Simulation summary

## Mg$_{2}$Cd$_{3}$S$_{5}$ (magnesium cadmium sulfide) (#160), +0.75% biaxial strain in the (0001) plane
AM05 results
volume: 25 A^3/atom